Computed values

Within r2SCAN meta-GGA, a dilute Ca dopant in AlTa$_{4}$C$_{3}$ (No. 194) is found to have an E$_{sol}$(Ca) of 0.23 eV, a solution energy of Ca referenced to its chemical potential at saturation of 1.00 eV and a ΔV per Ca atom of 5.6 Å³.